Computed values

Crystal & Symmetry & Case & Method & Remark & Surface energy γ [J/m2] \\
\hline
monoclinic Zr$_{2}$Se$_{2}$S & P2$_{1}$/m, No. 11 & (10$\bar{1}$) face & r2SCAN+D4 & - & 0.35 \\
wurtzite HgTe & - & (21$\bar{3}$0) face & r2SCAN+rVV10 & perhaps lowered by a distortion & 0.22 \\
Rh$_{2}$UO$_{6}$ & P4$_{2}$/mnm & (100) facet & DFT (r2SCAN) & - & 1.57 \\
monoclinic Au$_{7}$Ag$_{3}$ & C2/m, No. 12 & (310) face & DFT (r2SCAN) & - & 0.98 \\
monoclinic Ta$_{8}$LuLa$_{7}$O$_{8}$N$_{16}$ & Cm, No. 8 & (12$\bar{1}$) face & DFT (r2SCAN) & - & 1.44 \\
Sr-åkermanite (MgSr$_{2}$Si$_{2}$O$_{7}$) & - & (001) face & DFT (r2SCAN) & - & 1.17 \\
trigonal CrYTeO$_{6}$ & P$\bar{3}$1c, No. 163 & (0001) face & r2SCAN+U & - & 1.51 \\
orthorhombic Pd$_{6}$Se & Pnma, No. 62 & (100) face & DFT (r2SCAN) & - & 1.09 \\